{"formula": "Al₃As₂PO₁₂", "sg": "C2, No. 5", "xc": "r2SCAN meta-GGA", "remark": "doubtful: it includes the strain energy of another functional's geometry", "E_mix (ref. AlAsO₄ and AlPO₄, both P3121) [meV atom⁻¹]": 0.938}